Computed values

r2SCANh run on LiBeB3N4 [C2] finished: E_form = -1.22 eV/atom